HfMn3Rb2F12 [R-3m, no. 166] was studied in DFT (r2SCAN), where its magnetization M equals 0.28 Bohr magnetons per atom. A 2D sheet of SnNiO2Cl2 was studied in rSCAN, where its magnetization M equals 0.33 Bohr magnetons per atom.